Computed values

compound	space group	method	remark	result
BiAsSe3	P21/m, no. 11	r2SCAN and r2SCAN+rVV10	has imaginary modes	electronic permittivity 13.3; refractive index 3.65; birefringence 0.986; reflectance below the gap 0.325; electronic polarisability 29.6 Å³ per formula unit; highest polar longitudinal frequency 266 cm-1
Ga2CrS4	P-1, no. 2	HSE06 hybrid DFT	-	electronic permittivity 6.22; refractive index 2.49; birefringence 0.378; reflectance below the gap 0.183; electronic polarisability 21.3 Å³ per formula unit
Sn3(PO4)2	P21/c, no. 14	HSE06 hybrid DFT	-	electronic permittivity 3.23; refractive index 1.80; birefringence 0.039; reflectance below the gap 0.081; electronic polarisability 22.9 Å³ per formula unit
Cs2Ag2TiS4	P42/mcm	r2SCAN and r2SCAN+rVV10	-	electronic permittivity 4.65; ionic permittivity 2.82; refractive index 2.16; birefringence 0.187; reflectance below the gap 0.134; electronic polarisability 32.1 Å³ per formula unit
CsGdMnSe3	Cmcm, no. 63	r2SCAN+rVV10 and HSE06	-	electronic permittivity 4.92; ionic permittivity 4.86; refractive index 2.22; birefringence 0.320; reflectance below the gap 0.143; electronic polarisability 24.9 Å³ per formula unit
CaFeOSe	Cmc21, no. 36	r2SCAN and HSE06	-	electronic permittivity 4.90; ionic permittivity 5.15; refractive index 2.21; birefringence 0.136; reflectance below the gap 0.143; electronic polarisability 10.1 Å³ per formula unit
Sr2CeO4	Pbam, no. 55	r2SCAN meta-GGA	-	electronic permittivity 4.08; ionic permittivity 11.1; refractive index 2.02; birefringence 0.113; reflectance below the gap 0.114; electronic polarisability 13.8 Å³ per formula unit
InO	I4/mmm, no. 139	HSE06 hybrid DFT	-	electronic permittivity 4.78; refractive index 2.19; birefringence 0.364; reflectance below the gap 0.139; electronic polarisability 4.85 Å³ per formula unit
CdAu2F8	P4/mcc, no. 124	HSE06 hybrid DFT	-	electronic permittivity 2.53; refractive index 1.59; birefringence 0.067; reflectance below the gap 0.052; electronic polarisability 13.8 Å³ per formula unit
Ca3Cu2O4Br2	I4/mmm, no. 139	HSE06 hybrid DFT	-	electronic permittivity 4.21; refractive index 2.05; birefringence 0.200; reflectance below the gap 0.119; electronic polarisability 21.3 Å³ per formula unit
NaPdZr2F11	C2/m, no. 12	r2SCAN and HSE06	has imaginary modes	electronic permittivity 2.24; refractive index 1.50; birefringence 0.017; reflectance below the gap 0.040; electronic polarisability 15.7 Å³ per formula unit; highest polar longitudinal frequency 673 cm-1
Sr2CaBiN	P4/mmm, no. 123	r2SCAN and r2SCAN+rVV10	-	electronic permittivity 9.88; ionic permittivity 18.4; refractive index 3.14; birefringence 0.215; reflectance below the gap 0.268; electronic polarisability 23.6 Å³ per formula unit
TiSnGeO6	P-31c, no. 163	r2SCAN meta-GGA	-	electronic permittivity 4.91; ionic permittivity 16.1; refractive index 2.22; birefringence 0.165; reflectance below the gap 0.143; electronic polarisability 12.7 Å³ per formula unit
Bi2CoPdO6	P21/c, no. 14	r2SCAN+U and HSE06	-	electronic permittivity 8.02; ionic permittivity 27.6; refractive index 2.83; birefringence 0.125; reflectance below the gap 0.229; electronic polarisability 20.6 Å³ per formula unit
C12H12DyNaO12	C2221	HSE06 hybrid DFT	-	electronic permittivity 2.53; refractive index 1.59; birefringence 0.180; reflectance below the gap 0.052; electronic polarisability 30.6 Å³ per formula unit
TlAlBr4	P2/c	r2SCAN and r2SCAN+rVV10	-	electronic permittivity 3.38; refractive index 1.84; birefringence 0.034; reflectance below the gap 0.087; electronic polarisability 21.0 Å³ per formula unit; highest polar longitudinal frequency 425 cm-1
K2CuSb	Cmcm	r2SCAN and r2SCAN+rVV10	has imaginary modes	electronic permittivity 6.25; refractive index 2.50; birefringence 0.490; reflectance below the gap 0.184; electronic polarisability 19.2 Å³ per formula unit; highest polar longitudinal frequency 253 cm-1
Ba(PF6)2	P-4m2, no. 115	HSE06 hybrid DFT	-	electronic permittivity 1.81; refractive index 1.34; birefringence 0.004; reflectance below the gap 0.022; electronic polarisability 11.2 Å³ per formula unit
ZrV2O6	Cm, no. 8	HSE06 hybrid DFT	-	electronic permittivity 5.20; refractive index 2.28; birefringence 0.143; reflectance below the gap 0.152; electronic polarisability 14.2 Å³ per formula unit
In2SiTe	I-42d, no. 122	r2SCAN and r2SCAN+rVV10	-	electronic permittivity 11.8; ionic permittivity 3.17; refractive index 3.44; birefringence 0.010; reflectance below the gap 0.302; electronic polarisability 23.5 Å³ per formula unit
vacancy-ordered double perovskite Cs2TeCl6	-	r2SCAN and r2SCAN+rVV10	-	electronic permittivity 3.30; ionic permittivity 3.13; refractive index 1.82; birefringence 0.000; reflectance below the gap 0.084; electronic polarisability 28.9 Å³ per formula unit
Na3Ca3AlSb4	P63mc	r2SCAN and r2SCAN+rVV10	-	electronic permittivity 7.92; ionic permittivity 6.50; refractive index 2.81; birefringence 0.153; reflectance below the gap 0.226; electronic polarisability 54.4 Å³ per formula unit
Sr6ScAl(BO3)6	R-3	HSE06 hybrid DFT	-	electronic permittivity 2.97; refractive index 1.72; birefringence 0.018; reflectance below the gap 0.070; electronic polarisability 35.6 Å³ per formula unit
SrCaNiF6	P-31c, no. 163	r2SCAN+U and HSE06	-	electronic permittivity 2.06; ionic permittivity 5.89; refractive index 1.43; birefringence 0.025; reflectance below the gap 0.032; electronic polarisability 8.56 Å³ per formula unit